adsorbed WCl on tetragonal WSi<sub>2</sub>(112) (Si termination, Si precoverage 12.1 nm⁻²), 1.24 nm² cell by optB88-vdW//rev-vdW-DF2 (remark: the same calculation in rev-vdW-DF2 missed its lab check on clean surfaces) => formation energy with W(s), HCl(g) and H<sub>2</sub>(g) as reference states -0.82 eV, adsorption energy relative to that on the clean surface (positive = destabilized) 0.29 eV
amorphous In-Ga-Zn oxide (In:Ga:Zn = 1:2:1), O atom (of a hydroxyl; neighbours Ga at 1.87 Å (which has 4 O), Zn at 2.10 Å (5 O); H at 0.985 Å; 0.98 Å from the defect) at interstitial H (charge +1; as a hydroxyl; nearest metals Ga at 2.4 Å, Ga at 2.8 Å, Ga at 2.8 Å, Zn at 2.8 Å and Ga at 2.9 Å) by HSE06 ΔSCF on r²SCAN geometries (remark: a learned potential made the glass; includes a lasting rearrangement of the glass; without the cell's charged background, about 0.2 eV higher per unit of positive charge) => O 1s chemical shift in binding energy, referenced to the average of all O sites in the defect-free film 1.20 eV
H atom adsorbed on Mo(321) at a Cl precoverage of 7.2 nm⁻², 1.11 nm² cell by RPBE//rev-vdW-DF2 (remark: the same calculation in rev-vdW-DF2 missed its lab check on clean surfaces) => formation energy relative to H<sub>2</sub>(g) -0.35 eV, adsorption energy relative to that on the clean surface (positive = destabilized) 0.34 eV
initially bare tetragonal SrTiO3(001), SrO-ended, after replacing 5.0 O per nm² by 2 Br each, removal of one surface atom as SrBr2(g), 1.21 nm² cell by HSE06//r²SCAN+rVV10 (remark: not checked against measurements; a rebuilt layer, which a real surface needn't reach; an upper bound) => energy cost of removal at the easiest site found, with any ligands abstracted from the surface 2.57 eV
amorphous In-Zn mixed oxide with a molar In-to-Zn ratio of 1:2, O atom (bonded to 1 In and 3 Zn; 3.38 Å from the defect) at an O vacancy holding one H (charge +1; as H on metal; the missing O was bonded to 4 Zn; nearest metals Zn at 1.9 Å, Zn at 1.9 Å, Zn at 2.4 Å, Zn at 3.1 Å and Zn at 3.2 Å) by r²SCAN (remark: not checked against measurements; a learned potential made the glass; without the cell's charged background, about 0.2 eV higher per unit of positive charge; with the core hole its sign may differ) => ΔE<sub>B</sub>(O 1s, initial state) with respect to the pristine-film O average 0.33 eV, initial-state oxygen 1s core-electron binding energy minus that of the same atom without the defect 0.07 eV
GaAs, Pt in an interstitial position, in its lowest form at each charge by HSE06 => E<sub>f</sub>(strained) − E<sub>f</sub>(unstrained) for q = +1 at E<sub>F</sub> = E<sub>VBM</sub>, hydrostatic ΔV/V<sub>0</sub> = -1.5% 140 meV, E<sub>f</sub>(strained) − E<sub>f</sub>(unstrained) for q = +1 at E<sub>F</sub> = E<sub>VBM</sub>, hydrostatic ΔV/V<sub>0</sub> = +1.5% -134 meV, formation energy relative to the unstrained crystal at -2% biaxial strain in the (001) plane, most stable orientation, defect charge +1, Fermi energy at the valence band edge 252 meV, formation energy relative to the unstrained crystal at +2% biaxial strain in the (001) plane, most stable orientation, defect charge +1, Fermi energy at the valence band edge -129 meV, E<sub>form</sub>(ε = -1%) − E<sub>form</sub>(ε = 0), uniaxial σ ∥ [110], q = +1, E<sub>F</sub> = E<sub>V</sub>, lowest-energy orientation 85 meV, E<sub>form</sub>(ε = +1%) − E<sub>form</sub>(ε = 0), uniaxial σ ∥ [110], q = +1, E<sub>F</sub> = E<sub>V</sub>, lowest-energy orientation -45 meV
otherwise hydrogen-terminated Si(110) surface, band of the Si-H stretch of SiH bonded to Ge and two Si (one mode per cell) beside the reacting site before the step Si2H6(g) → Si2H5* + H* (at two bonded surface atoms (bare Si and bare Ge)), 1.3 nm² cell by rev-vdW-DF2 => harmonic vibrational wavenumber ν̃ 2050 1/cm
the aqueous conversion of [Cr(C4H5O6)(H2O)4]²⁺ (octahedral, quartet, ligand bound by 1 alcohol OH and 1 carboxyl O, protonated at alcohol O, carboxyl O and coordinated alcohol O) to [Cr(C4H5O6)(H2O)5]²⁺ (octahedral, quartet, ligand bound by 1 carboxyl O, protonated at alcohol O ×2 and carboxyl O), balanced by liquid water; ligand, in any protonation state: L-tartrate by ωB97M-V/SMD//B3LYP-D4 with 12 explicit outer waters and a learned potential's vibrations (remark: not checked against measurements; unsure by about 10 kJ/mol) => ΔG° at 25 °C 24.0 kJ/mol
one Zn atom on free-standing monolayer 1T-TiS2 with one S vacancy in the upper face, at the transition state for passing through by r²SCAN+rVV10 (remark: the spin state depends on the k-mesh) => Hirshfeld moment on Zn 0.26 Bohr magnetons, net magnetic moment (spin) 4 Bohr magnetons
non-crystalline In–Ga–Zn oxide with [In]:[Ga]:[Zn] = 1:3:2, O atom (bonded to 2 Ga and 1 Zn; 3.59 Å from the defect) at an O vacancy (charge 0; the missing O was bonded to 1 Ga and 3 Zn; nearest metals Zn at 1.2 Å, Ga at 1.4 Å, Zn at 3.0 Å, Zn at 3.2 Å and Ga at 3.2 Å) by LAK on r²SCAN geometries (remark: such values missed their lab check; a learned potential made the glass; includes a lasting rearrangement of the glass) => ¹⁷O QCC (C_Q) 4.86 MHz
Pca2₁ HfO<sub>2</sub> with 6.25% Y on cation sites, compensated by vacancies on 1.56% of O sites, clamped to the polar phase's (111) plane at +3% biaxial strain, in its own lowest orientation, one quasi-random Hf30Y2O63 cell by HSE06 on r²SCAN+rVV10 geometries (remark: not checked against measurements) => calculated band-gap energy (counting any defect levels) 5.1 eV
non-crystalline In–Ga–Zn oxide with [In]:[Ga]:[Zn] = 2:1:1, hydroxyl's O at interstitial H (charge +1) by LAK ΔSCF on r²SCAN geometries (remark: a learned potential made the glass; some sites aren't minima in HSE06; some sites include a lasting rearrangement of the glass) => dispersion (1 s.d.) of oxygen 1s core-level shifts among 33 sites 0.38 eV
trigonal SnS<sub>2</sub> (P-3m1), 1T polytype, in shear on (0001) along [2-1-10], other stresses relaxed by r²SCAN+rVV10 (remark: the indices depend on the axes' setting, which may be turned 180° about c from the usual one) => volume strain ε<sub>V</sub> under 8.8% applied shear strain 1.3 %, volume strain ε<sub>V</sub> under 10.5% applied shear strain 1.7 %
Al on Si's site near the interface of SiO2 on the polar faces of Al0.25Ga0.75N, 1.3 Å into the amorphous SiO2 from interface 2, the N face, (000-1), of Al0.25Ga0.75N against SiO2, at a site bonded to 1 N + 3 O by HSE06 (remark: one site in one model; involves a charge at which the stack's own anions bond to each other; this method missed its lab check) => spacing of the (q/q−1) and (q+1/q) charge transition levels, U_eff = ε(q/q−1) − ε(q+1/q), at q = 0 0.05 eV
rhombohedral AlLaO<sub>3</sub> (R-3c), Si on the O site by r²SCAN => closest silicon–oxygen distance, charge state +2 1.75 Å, Δr(Si) from the lattice site, q = +2 0.62 Å, closest silicon–oxygen distance, charge state 0 1.87 Å, Δr(Si) from the lattice site, q = 0 0.24 Å, closest silicon–aluminum distance, charge state -1 2.20 Å, Δr(Si) from the lattice site, q = -1 0.06 Å
rutile GeO<sub>2</sub>, H–As complex (H<sub>i</sub>–As<sub>Ge</sub>), charge +1, spin 1/2, about C1 symmetry, nucleus: O with 2 Ge at 1.87 to 1.90 Å and 1 As at 1.97 Å, 1.97 Å from the atom with the most spin by DD-PBE0 on HSE06 geometries (remark: this charge is never the stable one) => isotropic hyperfine parameter a for ¹⁷O -110 MHz, A<sub>dip</sub>(¹⁷O) (A∥ = A<sub>iso</sub> + 2A_dip) -13.5 MHz, quadrupolar coupling constant χ of oxygen-17 8.08 MHz, N↑ − N↓ in the atom's Voronoi cell 0.085 electrons